Computed values

Ba3Mn2S6 [#139], antiferromagnetic order between adjacent (110) planes by BEEF-vdW => net magnetization 0.00 μ_B/atom
CrPd3 [#139], -0.8% biaxial strain parallel to (001) by WC => net magnetization 0.67 μ_B/atom
FeIr2Ga [Fm-3m], at 6 GPa by DFT (LDA) => net magnetization 1.01 μ_B/atom
MnSeO4 [Cmcm], -0.75% biaxial strain in the (001) plane by DFT-r2SCAN => net magnetization 0.83 μ_B/atom